HSE gives a complex of carbon substituting for oxygen and nitrogen substituting for oxygen in baddeleyite (ZrO2) (charge +2, spin 1/2, on the O site with 3 Zr at a mean 2.09 Å and the O site with 3 Zr at a mean 2.09 Å, about C1 symmetry, nucleus: Zr with 6 O at 2.04 to 2.29 Å and 1 C at 2.41 Å, 2.41 Å from the atom with the most spin) a net spin on the atom (in its Voronoi cell) of 0.052 electrons, a net s spin on the atom (in its PAW sphere) of 0.007 electrons, a net p spin on the atom (in its PAW sphere) of 0.002 electrons, a net d spin on the atom (in its PAW sphere) of 0.035 electrons and a net f spin on the atom (in its PAW sphere) of 0.001 electrons.
HSE gives a complex of sulfur substituting for oxygen and an oxygen interstitial in alpha-quartz SiO2 (space group P3221, no. 154) (charge -1, spin 1/2, about C1 symmetry, nucleus: O with 2 Si at 1.61 to 1.62 Å, 2.8 Å from the atom with the most spin) (remark: this charge is never the stable one) an isotropic ¹⁷O hyperfine coupling a of -5.87 MHz, an axial ¹⁷O hyperfine coupling b (A∥ = a + 2b) of -2.53 MHz, a quadrupole coupling eQVzz/h of ¹⁷O of -6.04 MHz, a field-gradient asymmetry η of 0.16, a net spin on the atom (in its Voronoi cell) of 0.018 electrons and a net s spin on the atom (in its PAW sphere) of 0.001 electrons.
r²SCAN predicts that a complex of chlorine substituting for carbon and a nitrogen interstitial defect in 4H-SiC (lowest formation energy configuration for each q) (remark: not checked against measurements) has a lowest principal value of the elastic dipole (positive if it expands the crystal) (charge -1, Fermi level at the valence band top) of 11.4 eV, a middle principal value of the elastic dipole (positive if it expands the crystal) (charge -1, Fermi level at the valence band top) of 14.4 eV and a highest principal value of the elastic dipole (positive if it expands the crystal) (charge -1, Fermi level at the valence band top) of 50.1 eV.
transition-state theory on r²SCAN+rVV10 gives Ti/Cu(111) (single adatom, 3% biaxial compression) (remark: not checked against measurements; only a scale, as the barrier is under 3 kT) a rate per path of hopping in the easiest direction (25 °C) of 1.4e+12 s⁻¹, a rate per path of hopping in the easiest direction (100 °C) of 1.5e+12 s⁻¹, a rate per path of hopping in the easiest direction (250 °C) of 1.5e+12 s⁻¹ and a rate per path of hopping in the easiest direction (400 °C) of 1.6e+12 s⁻¹.